## CrW4VN6 (P3m1)
AM05 results
electronic density of states near the Fermi level (within about 0.4 eV): 0.545 states/eV per atom

## AuCu (Pmma), neutral Au vacancy, 32-atom cell
LDA results
electronic density of states near the Fermi level (within about 0.4 eV): 0.265 states/eV per atom

## Al2RhRu2Ti (P4mm)
AM05 results
electronic density of states near the Fermi level (within about 0.4 eV): 0.408 states/eV per atom

## Sn4Mn (Fmmm), point defect O(i)×, 30-atom host supercell
optPBE-vdW results
electronic density of states near the Fermi level (within about 0.4 eV): 0.627 states/eV per atom
net spin magnetization integrated over the cell: 0.075 μB
largest atomic spin magnetic moment: 2.971 μB

## TiCr2 (Fd-3m), Si substituting for Cr, 1 in 16
HSE12s results
electronic density of states near the Fermi level (within about 0.4 eV): 0.595 states/eV per atom

## Ta3Te2Se4 (Cm)
rVV10 results
electronic density of states near the Fermi level (within about 0.4 eV): 0.397 states/eV per atom
Hill-averaged shear modulus GH: 23.84 GPa
polycrystalline Young's modulus (Hill): 59.52 GPa
highest zone-center phonon frequency of the computed cell: 254.0 cm^-1
energy relative to the composition-weighted average of TaTe2 and TaSe2 in their C2/m forms: 6.724 meV/atom
ν (Hill average): 0.248

## In2ZnTi9 (P4/mmm), point defect V(Ti)× (site 4 of 4), 24-atom host supercell
OFR2 results
electronic density of states near the Fermi level (within about 0.4 eV): 1.328 states/eV per atom

## ZnAgPd2 (P4/mmm)
optB86b-vdW results
electronic density of states near the Fermi level (within about 0.4 eV): 0.252 states/eV per atom

## MnGa4Al (I4/mcm)
LDA results
electronic density of states near the Fermi level (within about 0.4 eV): 0.674 states/eV per atom
spin polarisation in the vicinity of the Fermi level: -5.05 %
largest atomic spin magnetic moment: 1.034 μB

## AgIrZrSc (F-43m)
optB86b-vdW results
electronic density of states near the Fermi level (within about 0.4 eV): 0.772 states/eV per atom

## Al5Mo (R-3c)
HSE06 results
electronic density of states near the Fermi level (within about 0.4 eV): 0.223 states/eV per atom

## PtCo3Fe3 (I4mm)
PBEsol results
electronic density of states near the Fermi level (within about 0.4 eV): 1.069 states/eV per atom
spin polarisation in the vicinity of the Fermi level: -57.44 %